Calculated properties

r2SCAN meta-GGA gives monoclinic Sr$_{3}$Ag$_{2}$In$_{4}$ (C2/m) an elastic shear modulus of 24.7 GPa, a Young modulus of 61.7 GPa, a Poisson ratio of 0.25, a density of 6.06 g/cm³, a bulk modulus (K) of 38.6 GPa and a universal elastic anisotropy (A$_{U}$) of 0.35.

r²SCAN+rVV10 predicts that TcBr3 (Pmmn) has an elastic shear modulus of 8.9 GPa, a Young modulus of 22.9 GPa, a Poisson ratio of 0.29, a density of 5.14 g/cm³, a bulk modulus (K) of 16.0 GPa and a universal elastic anisotropy (A$_{U}$) of 3.4.

r2SCAN meta-GGA predicts that Ca2Rh3CuAs4 (P-4m2) has an elastic shear modulus of 24.1 GPa, a Young modulus of 67.6 GPa, a Poisson ratio of 0.40, a density of 6.93 g/cm³, a bulk modulus (K) of 113 GPa and a universal elastic anisotropy (A$_{U}$) of 0.44.

r2SCAN meta-GGA predicts that tetragonal Mg$_{2}$TiRh$_{4}$Ge (P4/mmm) has an elastic shear modulus of 78.7 GPa, a Young modulus of 206 GPa, a Poisson ratio of 0.31, a density of 8.51 g/cm³, a bulk modulus (K) of 180 GPa and a universal elastic anisotropy (A$_{U}$) of 0.14.